Simulation summary

compound	symmetry	system	functional	remark	result	experiment
monoclinic IrNi3GeSi3	Pm	-	PET-OMat-S (machine-learned potential)	without LO-TO splitting	highest optical phonon frequency at Γ 412 1/cm	-
hexagonal Th5Sb3	P63/mcm	-	PBEsol	-	density of states N(E) averaged over approximately EF ± 0.4 eV 1.113 states/eV per atom	-
Cd3Hg2S3Se2	R3m	-1% biaxial strain in the (0001) plane	PET-MAD-S 1.6+D3(BJ) (machine-learned potential)	-	cell volume per atom 26.3 Å³/atom	-
orthorhombic Ta2NbN3	Imm2	+1.2% axial strain in the [001] direction	PET-OMat-S (machine-learned potential)	-	E_strained − E_unstrained 2.881 meV per atom; uniaxial stress (+ tensile, − compressive) 6.698 GPa	-
hexagonal ordered In0.5Ga0.5Se	P63mc	-1% biaxial strain parallel to (0001)	PET-OMat-S+D3(BJ) (machine-learned potential)	without LO-TO splitting	highest optical phonon frequency at Γ 265 1/cm	-
ordered WS1.5Se0.5	-	two-dimensional structure	HSE06	-	theoretical bandgap 2.26 eV	-
Sc2YAlN4	Cm	-	PBE	-	harmonic mean of the directional hole effective masses 0.479 m_0	-
tetragonal ZrSiO4	I-4m2	-	r²SCAN+rVV10	-	C13 160.8 GPa; C33 337.5 GPa; C44 41.51 GPa; Poisson's ratio νH in the Hill approximation 0.365; polycrystalline P-wave velocity 8.149 km/s; aggregate shear-wave velocity VS 3.757 km/s	ZrSiO4 (zircon (metamict)): transverse speed of sound = 4.086 km/s (298 K, metamict, radiation-damaged; Hill average, ultrasonic pulse); ZrSiO4 (zircon, I41/amd): Poisson's ratio = 0.25 (298 K); ZrSiO4 (zircon, metamict): longitudinal speed of sound = 8.308 km/s (single crystal, 298 K, metamict (radiation-damaged), Hill average from single-crystal elastic constants, ultrasonic pulse)